an isolated pair of neutral As and In atoms, lowest electronic state found, relative to the separate atoms by scalar-relativistic LDA (remark: not checked against measurements) -> pair potential V(r) at r = 0.7 Å 771.8 eV, pair potential V(r) at r = 0.8 Å 473.2 eV, pair potential V(r) at r = 0.9 Å 288.1 eV, pair potential V(r) at r = 1 Å 175.4 eV, pair potential V(r) at r = 1.1 Å 108.2 eV, pair potential V(r) at r = 1.2 Å 67.65 eV
neutral V atom interacting with a neutral Zr atom in vacuum, lowest electronic state found, relative to the separate atoms by scalar-relativistic PBE0 (remark: not checked against measurements) -> pair potential V(r) at r = 0.25 Å 9555.8 eV, pair potential V(r) at r = 0.3 Å 6340.8 eV, pair potential V(r) at r = 0.35 Å 4275.4 eV, pair potential V(r) at r = 0.4 Å 2947.3 eV, pair potential V(r) at r = 0.45 Å 2112.3 eV, pair potential V(r) at r = 0.5 Å 1552.9 eV
neutral Tc atom interacting with a neutral Ag atom in vacuum, lowest electronic state found, relative to the separate atoms by scalar-relativistic PBE0 (remark: not checked against measurements) -> pair potential V(r) at r = 0.8 Å 562.1 eV, pair potential V(r) at r = 0.9 Å 334.0 eV, pair potential V(r) at r = 1 Å 205.1 eV, pair potential V(r) at r = 1.1 Å 129.3 eV, pair potential V(r) at r = 1.2 Å 83.18 eV, pair potential V(r) at r = 1.3 Å 54.20 eV
an isolated pair of neutral N and Xe atoms, lowest electronic state found, relative to the separate atoms by scalar-relativistic CCSD(T) (remark: not checked against measurements) -> pair potential V(r) at r = 0.2 Å 7029.5 eV, pair potential V(r) at r = 0.25 Å 4343.1 eV, pair potential V(r) at r = 0.3 Å 2864.5 eV, pair potential V(r) at r = 0.35 Å 1999.5 eV, pair potential V(r) at r = 0.4 Å 1448.3 eV, pair potential V(r) at r = 0.45 Å 1065.8 eV
an isolated pair of neutral Rb and Sn atoms, lowest electronic state found, relative to the separate atoms by scalar-relativistic LDA (remark: not checked against measurements) -> pair potential V(r) at r = 2.2 Å 2.203 eV, pair potential V(r) at r = 2.4 Å 0.561 eV, pair potential V(r) at r = 2.6 Å -0.551 eV, pair potential V(r) at r = 2.8 Å -1.161 eV
neutral In atom interacting with a neutral Cs atom in vacuum, lowest electronic state found, relative to the separate atoms by scalar-relativistic LDA (remark: not checked against measurements) -> pair potential V(r) at r = 2.4 Å 1.334 eV, pair potential V(r) at r = 2.6 Å 0.247 eV, pair potential V(r) at r = 2.8 Å -0.293 eV, pair potential V(r) at r = 3 Å -0.522 eV
neutral Ne atom interacting with a neutral Ni atom in vacuum, lowest electronic state found, relative to the separate atoms by scalar-relativistic MP2 (remark: not checked against measurements; less sure, as one determinant describes the pair poorly) -> pair potential V(r) at r = 2 Å 0.493 eV
an isolated pair of neutral Ni and Pd atoms, lowest electronic state found, relative to the separate atoms by scalar-relativistic ωB97M-V (remark: not checked against measurements) -> pair potential V(r) at r = 0.7 Å 572.8 eV, pair potential V(r) at r = 0.8 Å 333.5 eV, pair potential V(r) at r = 0.9 Å 203.1 eV, pair potential V(r) at r = 1 Å 126.4 eV, pair potential V(r) at r = 1.1 Å 78.95 eV, pair potential V(r) at r = 1.2 Å 49.22 eV